Simulation summary

r2SCAN+D3(BJ) predicts that Hf₂ZrS₄Se₂ (Cm, No. 8) has a formation energy per atom of -1.78 eV atom⁻¹.
r2SCAN+SOC gives Mg₂Au₉Ag (P4/mmm, No. 123) a density of states within about 0.4 eV of the Fermi energy of 0.296 states/eV per atom.
HSE06 predicts that a V(La)⁰ center in LaYOs₄ (F4̄3m, No. 216) (48-atom cell, from the pure elements) (remark: doubtful: it includes the strain energy of another functional's geometry) has a defect formation enthalpy ΔHf of 3.78 eV.
r2SCAN predicts that a neutral Y-on-Ba antisite in Ba2YHfO6 (Fm-3m) (40-atom cell) has a density of states within about 0.4 eV of the Fermi energy of 0.710 states/eV per atom.
HISS gives a Sn(V) center in Ca₃VN₃ (Cmcm, No. 63) (1 in 4) a calculated energy of the lowest unoccupied state relative to the highest occupied state of 1.235 eV, a total magnetization of the cell of 1 μB and a largest single-site spin moment (m_max) of 0.127 μB.
AM05 predicts that Fe substituting for Pd in L12 Pd3Sn (Pm-3m) (1 in 24) (remark: doubtful: the moment doesn't fit the electron count, so bands are partly filled on this k-mesh) has a total magnetization of the cell of 3.112 μB and a largest single-site spin moment (m_max) of 2.971 μB.
HSE06 gives a (010) slab of Cd₂ZnSe₃ (Imm2, No. 44) (6.3 Å film) a mean nearest-neighbour distance of 2.520 angstrom, a slab thickness between the outermost nuclei of 4.345 angstrom and a shortest interatomic distance of 2.473 angstrom.
r2SCAN+rVV10 gives a two-dimensional crystal of Zr₃TaSe₈ (R3̄m, No. 166) (1 layer) a cleavage energy Ecl of 0.29 J/m^2.
optB88-vdW gives K₂TaNbO₆ (Imm2, No. 44) an electron effective mass m* of 0.44 m_0.
TASK gives a (010) slab of Li₂TaO₃ (C2/m, No. 12) (8.8 Å film) an E_vac − E_CBM of 1.82 eV.
PBEsol predicts that ZrV₃C₄ (R3̄m, No. 166) has a density of states within about 0.2 eV of the Fermi energy of 0.479 states/eV per atom, a G_Hill of 200.4 GPa, a polycrystalline Young's modulus (Hill) of 490.6 GPa, an elastic stiffness coefficient c11 of 543.3 GPa, an elastic stiffness coefficient c12 of 144.7 GPa and an elastic stiffness coefficient c13 of 190.7 GPa.
r2SCAN+rVV10 gives a (100) slab of rammelsbergite (NiAs₂) (11.8 Å film) a vacuum work function of 4.89 eV.
BEEF-vdW predicts that a Mn(Ru) center (next to 8 Al, 1 Ni and 5 Ru) in TaRu₃Ni₃Al₅ (P4mm, No. 99) (1 in 12) has a density of states within about 0.4 eV of the Fermi energy of 0.549 states/eV per atom, a spin polarisation in the vicinity of the Fermi level of -5.40 %, a total magnetization of the cell of 2.62 μB and a largest single-site spin moment (m_max) of 2.478 μB.
HISS predicts that a Sn(Al) center (6-fold site) in CaAl₂SiO₆ (Cc, No. 9) (1 in 8) has a calculated largest energy gap near the Fermi level of 4.189 eV, a calculated energy of the lowest unoccupied state relative to the highest occupied state of 1.562 eV, a total magnetization of the cell of 1 μB and a largest single-site spin moment (m_max) of 0.242 μB.
PBEsol predicts that Ta3Se12I (P4/mnc) has a G_Hill of 8.13 GPa, a polycrystalline Young's modulus (Hill) of 21.82 GPa, an elastic stiffness coefficient c11 of 32.55 GPa, an elastic stiffness coefficient c12 of 11.92 GPa, an elastic stiffness coefficient c13 of 7.57 GPa and an elastic stiffness coefficient c33 of 112.6 GPa.
r2SCAN predicts that Cu3Au2Sn (C2) has a crystallographic density Dx of 12.67 g cm⁻³, a mean nearest-neighbour distance of 2.645 angstrom, a unit cell dimension b of 4.649 angstrom, a unit-cell edge length c of 5.310 angstrom, a lattice parameter β (conventional cell) of 123.2 deg and a mean bond length at the Au site for 12-fold coordination of 2.821 angstrom.
PBEsol gives a (010) slab of Pb₃SSe₂ (C2/c, No. 15) (12.8 Å film) a γ_surf of 0.40 J/m^2.
AM05+U predicts that a neutral O vacancy (4-fold site) in Cs2U2O7 (C2/m) (33-atom cell) has a total magnetization of the cell of 2 μB and a largest single-site spin moment (m_max) of 1.126 μB.
r2SCAN gives a Hᵢ⁰ center in Y₂ZnAl (P4/mmm, No. 123) (32-atom cell) a density of states within about 0.4 eV of the Fermi energy of 0.520 states/eV per atom.
HISS+SOC gives the (110) surface of TiRhCuSn (F-43m) (8.8 Å film) a calculated band gap of 0.00 eV.
HSE06 gives BiIn₃Se₆ (P2₁/m, No. 11) a calculated largest energy gap near the Fermi level of 1.792 eV and a calculated energy of the lowest unoccupied state relative to the highest occupied state of 1.792 eV.
MGGAC gives a Sn(Al) center (site 2 of 5) in La₂AgAl₇ (P4̄m2, No. 115) (1 in 28) a density of states within about 0.4 eV of the Fermi energy of 0.333 states/eV per atom.
PBEsol gives a V(Cu)⁰ center (next to 4 Cu and 8 Pt) in Pt₂Cu (P1̄, No. 2) (36-atom cell, Pt-rich) a defect formation enthalpy ΔHf of 1.04 eV.
PBEsol predicts that a (100) slab of Mg₃Si₂ (P4₃2₁2, No. 96) (10.4 Å film) has a calculated band gap of 0.00 eV.
r2SCAN+D3(BJ) gives Zr₄N₄BrClI₂ (Fmm2, No. 42) (remark: doubtful) a hole effective mass mh* harmonically averaged over directions of 0.468 m_0.
optPBE-vdW predicts that a W(Ta)⁰ center (14-fold site) in Ta₈W (I4/mmm, No. 139) (27-atom cell) has a density of states within about 0.4 eV of the Fermi energy of 1.177 states/eV per atom.
N12-SX predicts that a (110) thin film of LiCl (about 12 Å thick, with Ag for the outermost Li) has a calculated direct gap Eg,dir of 3.407 eV.
HSE06 predicts that a F(O) center (next to 3 Bi) in MgBi₄O₈ (P1̄, No. 2) (6.25% F) (remark: doubtful) has a calculated largest energy gap near the Fermi level of 0.798 eV.
PBEsol predicts that a P(Si) center (site 2 of 3) in VSiC₂ (P3m1, No. 156) (1 in 12) has a ΔE_sub of 0.51 eV.
r2SCAN gives a V(Pd)⁰ center in Fe₂RhPd (P4/mmm, No. 123) (32-atom cell) a density of states within about 0.4 eV of the Fermi energy of 0.653 states/eV per atom, a total magnetization of the cell of 0.001 μB and a largest single-site spin moment (m_max) of 3.409 μB.
r2SCAN+rVV10 predicts that an In(Ge) center in K₂MnGeF₆ (R3̄, No. 148) (1 in 4) has a total magnetization of the cell of 19 μB and a largest single-site spin moment (m_max) of 4.377 μB.
HSE06 gives a (001) slab of Li₂AuSn₂ (I4₁/amd, No. 141) (19.6 Å film) a calculated band gap of 0.00 eV.